DFT results

gas-phase dissociative ionization e⁻ + Cr(CO)4(CNMe) → Cr(CO)3(CNMe)⁺ + CO + 2 e⁻, CNMe: methyl isocyanide / r2SCAN-D4//ωB97X-D3(BJ) (remark: a ground state's spin is unsure) / minimum energy thermochemically required for the reaction at 0 K 8.67 eV
reaction Mo(CH2CHCH2)Cp(CO)2* + O* → Mo(CH2CHCH2)Cp(CO)* + CO2* on Mo(110) precovered with 9.1 O per nm², surface cell area 1.75 nm² / r2SCAN+rVV10//rev-vdW-DF2 (remark: the same calculation in rev-vdW-DF2 missed its lab check on clean surfaces' barriers; the barrier may be too high, as the path starts above the reactants' lowest state; a lower path, on which other bonds change too, may exist; no saddle, and the path may rise further) / proposed-path barrier height with the reactants adsorbed far apart as the zero of energy 1.93 eV
sixth transition state in the aqueous cleavage of the Si-N bond of Si(NH2)F2-N(SiH3)2 (a cluster model of silicon nitride) by H2PO4⁻, 3 further explicit waters, etchant at 1 mol/L, associative path; at this point: Si-N breaks / ωB97M-V/SMD//B3LYP-D4 / Wiberg bond order between the central Si and the leaving N 0.13 / central Si atomic charge (IAO) 1.92 e / IAO charge q(N) of the leaving atom -1.17 e
H-terminated Si(111) (one H per surface Si atom), band of the C-C stretch of CH3 bonded to C (mixed with the N-C stretch of CH2 bonded to C and N; the lower in wavenumber of 2 such; 3 modes per cell) at the reacting site after the step Si-H* + Hf(NEtMe)4 → Si-Hf(NEtMe)3* + HNEtMe, cell area 1.2 nm² / GGA-PBEsol (remark: not checked against measurements; the product may have lower forms) / IR intensity per cell with the field normal to the surface 1.6 km/mol
rutile TiO2 (P42/mnm), Mg on Ti's site next to Mg on Ti's site, charge -1, spin 1/2, about C1 symmetry, nucleus: O with 1 O at 1.32 Å, 2 Mg at 2.03 to 2.25 Å and 1 Ti at 2.56 Å, 1.32 Å from the atom with the most spin / HSE06 hybrid DFT (remark: this charge is never the stable one) / isotropic part of the ¹⁷O hyperfine tensor -39.4 MHz / anisotropic part b of the ¹⁷O hyperfine interaction (A∥ = a_iso + 2b) -79.7 MHz / spin-up minus spin-down electron count in the atom's Voronoi cell 0.448 electrons / PAW-sphere s spin population of the atom 0.008 electrons / p contribution to the site's PAW-sphere spin magnetisation 0.372 electrons
In-Zn-O in the amorphous phase (In:Zn at. ratio 2:1), 10 O atoms (those within 4 Å of the defect) at interstitial H (charge -1; as H on metal; nearest metals In at 1.7 Å, Zn at 1.8 Å, In at 2.1 Å, In at 3.3 Å and In at 3.4 Å) / r2SCAN meta-GGA (remark: not checked against measurements; a learned potential made the glass; usually not the lowest form at this charge; without the cell's charged background, about 0.2 eV higher per unit of positive charge) / mean initial-state O 1s core-level shift (CLS) in binding energy vs. the same atoms without the defect -0.19 eV
clean m-WO3(001), etch step SF4(g) → F (on 1 W) + SF3 (on 1 O) (SF4 breaking its S-F bond), 1.08 nm² surface cell / rev-vdW-DF2//r2SCAN+rVV10 (remark: not checked against measurements; a higher saddle may lie on the way) / Ea from the adsorbed state 1.21 eV / transition-state energy relative to the separated reactants 0.44 eV / reverse reaction barrier 0.60 eV / max_(i<j) (Ej − Ei) along the reaction path 1.21 eV
surface formed by adsorbing HBr on bare GaAs(110) at an areal density of 2.2 nm⁻², removal of one surface atom as GaBr(g), 1.35 nm² surface cell / r2SCAN+rVV10 (remark: not checked against measurements; an upper bound) / E_removal (easiest site found, any ligands from the surface) 3.03 eV
cubic AlRu (Pm-3m, #221), hydrogen interstitial, CsCl prototype, 108 atoms in the defect-free supercell / r2SCAN meta-GGA / QTAIM atomic charge q(H) -0.52 e / nearest H–Ru separation 1.67 Å / coordination number of H 4 / defect relaxation volume 3.1 Å3 / algebraically smallest principal value of the double-force tensor 3.9 eV / intermediate eigenvalue of the elastic dipole tensor 4.2 eV
polar orthorhombic (Pca21) HfO2 with Y on 6.25% of the cation sites and compensating vacancies on 1.56% of the O sites, uniform switching with polar-spacer interchange, (001) film, ε_biax = -1%, one quasirandom Hf30Y2O63 cell / GGA-PBEsol (remark: not checked against measurements) / transition-state energy for polarization switching, relative to the initial polar state 63.5 meV per formula unit / end-point energy difference of the switching path (final minus initial) at fixed dopant arrangement 20.1 meV per formula unit / spontaneous polarization Ps (half the switched charge along c) 52.0 μC/cm²
zinc-blende AlP (F-43m), vanadium (V, which isn't a vacancy) on Al's site / r2SCAN with HSE06 band edges (remark: a charge may not be stable; this method missed its lab check) / minimum stable charge state -1 e
perovskite SrZrO3 with 2 La for Sr and 1 Sr vacancy in 8 formula units, lowest arrangement found, stress-free, space group Pm, pseudocubic axes a ≤ b ≤ c / DFT-LDA (remark: the same calculation in PBEsol on the r2SCAN+rVV10 structure missed its lab check) / aa component of the electronic dielectric tensor 4.71 / b-axis optical permittivity 4.72 / clamped-ion dielectric constant in the c direction 4.74
wurtzite GaN, tin on the gallium site neighboring a gallium vacancy, charge +1, spin 3/2, about Cs symmetry, nucleus: Ga with 4 N at 1.93 to 1.95 Å, 1.93 Å from the atom with the most spin, mean of 2 alike, the lower in isotropic coupling's size of 2 such / HSE06 hybrid DFT (remark: the ground state is unsure; the isotropic part lacks core polarization) / gallium-69 contact hyperfine constant -34.8 MHz / dipolar hyperfine coupling T(⁶⁹Ga) (A∥ = A_iso + 2T) 0.29 MHz
α-cristobalite SiO2(101) with 4.9 single silanols per nm², band of the umbrella of CH3 bonded to Al (2 modes per cell) at the reacting site after the step Hf-O-H* + AlMe3 → Hf-O-AlMe2* + CH4 (earlier: HfCl4 binds at O-H and loses Cl as HCl, then H2O replaces the grafted group's Cl with OH, releasing HCl (three times)), 1.6 nm² cell / GGA-PBEsol (remark: not checked against measurements; the product may have lower forms) / IR intensity per cell with the field normal to the surface 32 km/mol
one adsorbed V atom on the bare (100) surface of MgO / r2SCAN+rVV10 (remark: functionals disagree on its spin) / closest O separation at the energetically most favourable adsorption site 1.99 Å / vertical distance above the outermost atom of the clean surface, at the minimum-energy site 2.16 Å / Bader charge q in the most favorable site 0.03 e / abs(ms) of the adatom from Hirshfeld partitioning, lowest-energy adsorption site 2.90 μB
HfSiO4 (I41/amd), P on Si's site next to a vacancy of Hf, charge -1, atom: O with 1 O at 1.49 Å and 1 Si at 1.70 Å, 1.9 Å from the defect / r2SCAN ΔSCF (remark: such values missed their lab check; less sure, as charge may have moved towards the hole) / O 1s core-level binding energy shift from the defect-free crystal 1.54 eV / final-state term of the O 1s CLS (referenced to the defect-free bulk) -0.22 eV
fluorinated monoclinic ZrO2(001), with 7.5 bridging F per nm², recoil ejection of O from the surface, kick along the outward normal to the O atom, which has 3 O-Zr bonds to the surface and lies 1.75 Å below the highest atom, 1.07 nm² cell at 0 K / r2SCAN molecular dynamics (remark: not checked against measurements) / threshold recoil energy 11.9 eV / minimum recoil energy for ejection over the removal energy at frozen geometry 1.24
normal Si–Si bond carrying an added F atom close to the Si(001)/Si4O5N2 interface, depth in a-Si4O5N2 = 0.1 Å, relative to interface 2 / r2SCAN meta-GGA (remark: one site in one model; its depth differs with its charge; the same calculation in HSE06 missed its lab check) / ε(+1/0) − E_VBM, Si 0.16 eV
cubic ScAl3 (Pm-3m, #221), Mg randomly substituted for Al, c = 5.8/100 per lattice site, or 8% relative to Al sites only / GGA-PBEsol / atomic RMSD from ideal lattice sites 0.03 Å / ε_max, largest principal strain against the volume-matched perfect crystal, in any cell, ±2 pp 0.1 %
an extra Y atom in amorphous W64B20N16, relaxed from the largest voids, mean over sites / r2SCAN meta-GGA (remark: not checked against measurements; a learned potential made the glass) / solution energy referenced to bulk Y -0.63 eV
amorphous In-Ga oxide (In:Ga = 2:1), O atom (neighbours Ga at 1.92 Å (which has 4 O), Ga at 2.02 Å (4 O), In at 2.32 Å (6 O), In at 2.41 Å (7 O); 2.63 Å from the defect) at an O vacancy with one H 4.4 Å away (charge +1; as H on metal; the missing O was bonded to 1 In and 2 Ga; the metals nearest to the vacant site are Ga at 2.1 Å, Ga at 2.5 Å, In at 2.7 Å, In at 3.1 Å and Ga at 3.2 Å) / LAK ΔSCF on r2SCAN geometries (remark: not checked against measurements; a learned potential made the glass; without the cell's charged background, about 0.2 eV higher per unit of positive charge) / XPS chemical shift ΔEb of the O 1s level relative to its mean in the defect-free film 0.16 eV
bare Ir(111), band of the Zn-C stretch of CH2 bonded to C and Zn (one mode per cell) at the reacting site after the step ZnEt2 → ZnEt* + Et*, 1.0 nm² cell / r2SCAN+rVV10 (remark: such values missed their lab check in r2SCAN+rVV10; noisy force constants; the product may have lower forms) / harmonic wavenumber 524 cm-1 / harmonic band position after H → D exchange 480 cm-1
a-InGaZnO4 (cooling rate 270 K/ps), O atom (bonded to 1 In, 2 Ga and 1 Zn; 3.34 Å from the defect) at an O vacancy with one H 2.7 Å away (charge -1; as H on metal; the missing O was bonded to 1 In, 1 Ga and 1 Zn; the metals nearest to the vacant site are In at 1.3 Å, Ga at 1.6 Å, Zn at 2.7 Å, In at 3.1 Å and Ga at 3.4 Å) / r2SCAN meta-GGA (remark: such values missed their lab check; a learned potential made the glass; metals trap two of the electrons, and in HSE06 such forms are almost never as stable as charge +1) / oxygen-17 quadrupolar coupling C_Q -1.58 MHz / electric-field-gradient (EFG) asymmetry η 0.69
intermediate of the gas-phase ligand exchange YCp3 + AlH3 → YHCp2 + AlH2Cp, singlet, with both the reactant and the product bonds / PBE0-D3(BJ)//ωB97X-D3(BJ) (remark: not checked against measurements) / enthalpy at 298 K with respect to the infinitely separated reactants -98.0 kJ mol⁻¹